DFT results

Compound & System & Method & Remark & Result \\
\hline
rocksalt-structured Al0.83Sc0.17N with substitutional Lu at a cation fraction of 8.33% & stress-free, one quasi-random Al36Sc8Lu4N48 cell & PBEsol & the same calculation in HSE06 missed its lab check & theoretical band gap (counting any defect levels) 1.42 eV \\
amorphous Si3N4 with surface densities of 4.3 NH2 and 4.3 NH per nm² & reaction Mo(CO)6 → MoC6O6(NH2)* (in which the surface's Si-N bond parts, with what it took from the surface in brackets) at a full inhibitor layer of HCOOH (bound by HCOOH + NH2* → CHO2* + NH3; 4.3 per nm²), 1.16 nm² cell, gas at 10 Pa & transition-state theory on rev-vdW-DF2//r2SCAN+rVV10 & not checked against measurements; its edge-sharing tetrahedra may be unusually reactive; one patch of a glass that a learned potential made; the slab has a lower form; with estimated vibrations & log10 k_fwd (k_fwd in s⁻¹, adsorbed reactant) at 250 °C -2.9 \\
a-HfO2 (6.7 OH/nm²) & reaction O-H* + Hf(OtBu)4 → O-Hf(OtBu)3* + tBuOH (Hf(OtBu)4 = tetrakis(tert-butoxo)hafnium) at a full inhibitor layer of aniline (bound by aniline + OH* → C6H6N* + H2O; 4.2 per nm²), 1.19 nm² cell & r2SCAN+rVV10 & not checked against measurements; a surface atom is drawn up, over an unknown barrier; an unconfirmed saddle; crowded by its periodic images; one patch of a glass that a learned potential made & activation barrier from the adsorbed state 2.42 eV \\
amorphous In-Ga oxide (In:Ga = 1:2) & O atom (bonded to 1 In and 3 Ga; 3.86 Å from the defect) at an O vacancy holding two H (charge +2; as one H on metal and a hydroxyl; the missing O was bonded to 1 In and 2 Ga; nearest metals Ga at 1.8 Å, In at 2.1 Å, Ga at 2.2 Å, In at 3.3 Å and Ga at 3.6 Å) & r2SCAN & not checked against measurements; a learned potential made the glass; the structure isn't a minimum in HSE06; without the cell's charged background, about 0.2 eV higher per unit of positive charge; with the core hole its sign may differ & ΔEB(O 1s, initial state) with respect to the pristine-film O average -0.11 eV; initial-state O 1s core-level binding energy shift relative to the same atom in the defect-free structure 0.03 eV \\
fcc Rh(111) / Al-terminated θ-CuAl2(110) junction & listed from the bottom up, matched at 3:1 surface cells, strained by up to 2.6%, close-packed rows parallel & PBEsol + Landauer transport & the same calculation in r2SCAN missed its lab check on sharp joins of pure metals; an idealized interface; its magnetic state is unsure & Sharvin-corrected specific resistance 1.59 fΩ m²; mean electron reflection probability for incidence from the lower Rh 80.3 %; mean electron reflection probability, upper CuAl2 side 53.9 %; ballistic Landauer conductance per unit area 0.4216 ×10¹⁵ S/m² \\
interstitial C at the Σ5 (210)[001] STGB in L1_2-ordered Al3Sc & one solute atom per 1.12 nm² & r2SCAN & not checked against measurements & effect of solute on work of separation, per solute atom, Rice-Wang (positive = cohesion-enhancing, negative = embrittling), ground-state solute site on either fracture surface -0.58 eV; ΔW_sep per unit area with the solute on its preferred fracture surface, at the most stable site -0.08 J/m²; E_seg^FS (interstitial in bulk Al3Sc → lowest-energy site on either fracture surface, negative = bound) -0.99 eV \\
substitutional Ni at a top-layer Si site of the Si-terminated PtSi(011) surface & axes b < a < c, Ni relaxes off the site & r2SCAN+rVV10 on rescaled rev-vdW-DF2 geometries & the same calculation in rev-vdW-DF2 missed its lab check on pure metals & substitutional incorporation energy of Ni from its ferromagnetic elemental solid, with the displaced Si placed in solid Si 0.51 eV; energy of the impurity at this site relative to the same kind of site 5.1 Å deep (negative means more stable here) -0.50 eV \\
reaction TeO2Br⁺(g, rearranged) → TeO2⁺(g) + Br(g) & - & ωB97M-V//ωB97X-D3(BJ) & not checked against measurements & fragmentation energy at 0 K 2.05 eV \\